glassy InGaZnO₄, In atom (bonded to 5 O; 3.05 Å from the defect) at interstitial H (charge +1; as a hydroxyl; nearest metals Ga at 2.5 Å, Zn at 2.5 Å, Zn at 2.7 Å, Ga at 2.8 Å and Ga at 3.0 Å) / r2SCAN (remark: such values missed their lab check, which had only other elements; a learned potential made the glass; includes a lasting rearrangement of the glass) / indium-115 quadrupolar coupling C_Q: 120 MHz / electric-field-gradient (EFG) asymmetry η: 0.82